BiSI (P-3m1) (compare: structure) was studied in PBEsol against the same structure relaxed again, where its E − E_ref (PBEsol, ref: lower-energy structure in the trial report) equals 28 meV per atom.
Within PBEsol against the same structure relaxed again, beta-NiGa (compare: structure) is found to have an E − E_ref (PBEsol, ref: lower-energy structure in the trial report) of 17 meV per atom.
Within PBEsol against the same structure relaxed again, TiRhAs (Pnma) (compare: structure) is found to have an E − E_ref (PBEsol, ref: lower-energy structure in the trial report) of -35 meV per atom.